First-principles data

chromium(III) sulfide [R-3c] / r2SCAN / theoretical energy band gap: 0.94 eV [measured: Cr2S3 (phase not stated): band gap 0.9 eV (n-type)]
Al3GaAs4 [I-42m] / r2SCAN / incompressibility: 75 GPa
Nb2BAs [P63/mmc], spin-orbit: if heavy / r2SCAN / e-ph-limited resistivity at 300 K, minimised over current direction: 20.37 uOhm cm / resistivity anisotropy ρ_max/ρ_min: 2.20 / electrical resistivity due to phonon scattering at 77 K in the Ziman approximation, using r2SCAN with any correction for spin-orbit interaction: 2.96 uOhm cm / temperature coefficient of the phonon-limited resistivity at 300 K (r2SCAN, with any spin-orbit correction): 0.428 % per K / Drude momentum relaxation time of electrons at 300 K in r2SCAN, with any spin-orbit coupling correction included: 15.8 fs / Drude plasma energy at the r2SCAN level, with any correction for the spin-orbit interaction: 3.11 eV
Te5S [C2] / HSE06 / theoretical energy band gap: 1.38 eV
InAc2Ge2 [P4/mbm] / PBEsol / G: 31 GPa / E: 79 GPa
B2AsP [I-42d] / r2SCAN / V/N: 12.6 Å3/atom
PbAg4P12 [P21/c] / r2SCAN / formation energy per atom: -0.04 eV atom⁻¹
CdAlSiAs3 [Cc] / r2SCAN / formation energy per atom: -0.32 eV atom⁻¹
CaN4 [Pnma] / r2SCAN / total magnetic moment per atom: 0.00 μB per atom
Sb2TeSe2 [R3m] / rev-vdW-DF2 / formation energy per atom: -0.22 eV atom⁻¹
Nb3TiSr4O12 [Im-3m] / r2SCAN / total magnetic moment per atom: 0.00 μB per atom
Li2In4AlAs3Se4 [Cmc21], (170) surface / r2SCAN+rVV10 / surface formation energy: 0.56 J m-2